| crystal | functional | remark | distance to the nearest N atom (at its lowest site) [Å] | height above the clean surface's outermost atom (at its lowest site) [Å] | Bader charge (at its lowest site) [e] | magnitude of its Hirshfeld spin moment (at its lowest site) [μB] |
|---|---|---|---|---|---|---|
| a single Mg adatom on bare TiN(100) | r2SCAN+rVV10 | the program warned about an electronic state | 2.16 | 2.16 | 0.43 | 0.00 |